crystal	case	functional	remark	density of states at the Fermi level in cation plane 1 [per eV per cation]	density of states at the Fermi level in cation plane 2 [per eV per cation]	density of states at the Fermi level in cation plane 3 [per eV per cation]	density of states at the Fermi level in cation plane 4 [per eV per cation]	density of states at the Fermi level in cation plane 5 [per eV per cation]	density of states at the Fermi level in cation plane 6 [per eV per cation]
short-circuited TiN(111)/Al$_{0.67}$Sc$_{0.33}$N(0001)/TiN(111) capacitor with a wurtzite film and Ti-terminated electrodes	8 cation planes thick, ordered alloy with zigzag chains of the rarer cation, rock-salt TiN strained to fit the film, abrupt single-domain model, polarized from bottom to top, with one N vacancy in the layer of cation plane 2 from the bottom, one per 55 Å², neutral cell, planes counted from the interface that the polarization points away from	r2SCAN+rVV10	not checked against measurements; the electrode is strained by up to 5.6%	0.069	0.030	0.0016	0.00019	0.00019	0.00088
shorted FeCAP made of (001)-oriented Pca21 Hf$_{0.5}$Zr$_{0.5}$O$_{2}$ and (111)-oriented, titanium-terminated TiN electrodes	8 cation planes thick, ordered alloy, rock-salt TiN strained to fit the film, abrupt single-domain model, polarization counted from cubic fluorite, polarized from bottom to top, with one added H atom between cation planes 3 and 4 from the bottom, one per 79 Å², neutral cell, planes counted from the interface that the polarization points away from	r2SCAN+rVV10	not checked against measurements; the film became distorted at an interface	0.24	0.019	0.0040	0.0018	0.0060	0.045